DFT results

VASP (PBE) predicts that the Au film deposited at 0.2 ML/s on the Pd(100) substrate held at 350 K has a terrace barrier of 0.601 eV, a descent barrier of 0.497 eV, a log10 of the islands per cm² of 12.66, a seed left bare at 1 ML of 3.22 % and an atoms swapped into the seed of 0.0 %.